DFT (PBEsol) gives Mo2TiTa [Cmmm, No. 65] an intrinsic resistivity at 300 K of 16.8 micro-ohm cm.
DFT (PBEsol) predicts that Sc2MgC [R-3m, No. 166] (using the MgSc2O cell parameters) has an intrinsic resistivity at 300 K of 30.7 micro-ohm cm.